Simulation summary

Cu diffusion along the Σ3(111)[1-10] symmetric tilt GB in fcc Ir | r2SCAN (remark: this method missed its lab check) | segregation energy referenced to the solute's lowest-energy site in bulk Ir (negative values favor segregation) -0.22 eV